Simulation summary

According to r2SCAN, Ge on Al's site next to O on N's site in wurtzite AlN (P63mc) (charge -2) has an average Bader charge of 2 N atoms 3.9 Å from the defect center of -2.41 e, an average Bader charge of 2 Al atoms 3.9 Å from the defect center of 2.41 e, an atoms-in-molecules (AIM) charge of one nitrogen atom 4.9 Å from the defect's center of -2.41 e and an average Bader charge of 2 N atoms 5.5 Å from the defect center of -2.41 e.